Simulation summary

| crystal | symmetry | system | theory | remark | result |
|---|---|---|---|---|---|
| CaMgTl2Br3Cl3 | P1 | - | DFT (LDA) | - | hole mass (harmonic mean over directions) 1.446 m_e |
| rhombohedral Li1 Ni1 | #166 | - | optB86b-vdW | doubtful: the average over energy may be far from the value at the Fermi level itself, and can even change the other way | density of states within about 0.2 eV of the Fermi level 0.891 states/eV per atom |
| tetragonal In1 Y10 Zn1 | #139 | - | DFT-PBEsol | - | density of states within about 0.4 eV of the Fermi level 1.332 states/eV per atom; shear modulus (Hill average) 24.69 GPa; Young's modulus (Hill average) 62.74 GPa; highest zone-centre vibration of the computed cell 164.8 cm⁻¹; energy of mixing from Y5Zn and Y5In in the P4/mmm structure 11.79 meV/atom; Poisson's ratio (Hill average) 0.271 |
| rhombohedral Ba1 I6 K2 Sn1 | #146 | uniaxial strain ∥ [11-20]: +0.8% | DFT-HSE06 | - | calculated band gap 3.62 eV |
| tetragonal Pb2 Sn1 Sr1 Te4 | #123 | - | DFT-HSE06 | - | calculated band gap 1.06 eV |
| ZrNbAlC | P63mc | - | DFT-PBEsol | - | density of states within about 0.2 eV of the Fermi level 0.326 states/eV per atom; shear modulus (Hill average) 108.1 GPa; Young's modulus (Hill average) 264.3 GPa; elastic constant C11 304.8 GPa; elastic constant C12 88.55 GPa; elastic constant C13 97.02 GPa |
| Si4C3Ge | I-42m | -0.8% uniaxial strain along [001] | DFT-PBEsol | - | volume 12.4 Å³/atom |
| tetragonal Au1 Ga2 La3 | #123 | - | DFT-PBEsol | - | lowest optical phonon at the zone centre (negative if imaginary) 52.40 cm⁻¹ |
| 3R-moly disulfide | #160 | uniaxial strain ∥ [1-100]: +1% | PBE0 | - | calculated smallest direct gap 2.964 eV |
| hexagonal zirconium dialuminide | #191 | uniaxial strain ∥ [1-100]: -3% | DFT-HSE06 | - | density of states within about 0.2 eV of the Fermi level 0.266 states/eV per atom; mean Fermi velocity 8.807 10⁵ m/s; uniaxial stress, positive in tension -4.127 GPa |
| tetragonal sodium tetraiodoindate | #82 | - | DFT-HSE06 | - | calculated band gap 3.89 eV |
| rhombohedral Al3 Ga1 In1 P5 | #160 | - | PET-MAD-S 1.6 (machine-learned potential) | - | volume 21.5 Å³/atom |
| hexagonal Ba1 Cu1 Sb1 | #187 | - | DFT-r2SCAN | - | bulk modulus 49 GPa |
| chalcopyrite CdSiAs2 | I-42d | - | DFT-r2SCAN | - | volume 23.9 Å³/atom |
| tetragonal Ag4 Sr1 | #139 | - | SevenNet-l3i5 (machine-learned potential) | - | volume 23.3 Å³/atom |
| CsNaHgSe2 | I-4m2 | - | PBEsol+D3(BJ) | - | hole mass (harmonic mean over directions) 0.196 m_e |